Computed values

At the r2SCAN level, CuHgBeAlTe4 in I-4 shows a bulk modulus of 52 GPa. According to r2SCAN, Cd2SiO4 in Fd-3m has a bulk modulus of 176 GPa. As measured, Cd2SiO4 (thenardite structure, Fddd) has a bulk modulus of 119.5 GPa (high-pressure structure refinement). At the r2SCAN+rVV10 level, Na2Li2Mg2Sn6B9N9Se16 in P-6m2 shows a bulk modulus of 56 GPa. According to r2SCAN+rVV10, ScSbSe3 in C2/c has a bulk modulus of 28 GPa. According to r2SCAN, NaMg2AlB4 (sodium magnesium aluminum boride) in P63/mmc has a bulk modulus of 89 GPa. At the r2SCAN+rVV10 level, intermetallic K2Ni9In2Sn5 in P-3m1 shows a bulk modulus of 54 GPa. According to r2SCAN, L21 Co2MnSn has a bulk modulus of 173 GPa. At the r2SCAN+rVV10 level, SrY3Si4 (strontium yttrium silicide) in P-1 shows a bulk modulus of 80 GPa.